Calculated properties

| Formula | System | Method | Remark | Lowest work of separation over all cuts [J/m2] |
|---|---|---|---|---|
| the C40 VSi2(0001) / 7 O atoms per nm² / C40 VSi2(0001) junction | listed from the bottom up, close-packed rows parallel | r2SCAN | this method missed its lab check; an idealized interface; the parted faces rebuild; a lower structure may exist | 1.84 |